Calculated properties

Task: estimate the r2SCAN shifted to the HSE06 gap result for CaO4Te (P21/c).
Answer: index of refraction at 589 nm for light polarized 25° from the c-axis 1.90, refractive index along the b axis at 589 nm 1.93 and refractive index at 589 nm in a direction 41° from the a axis 1.96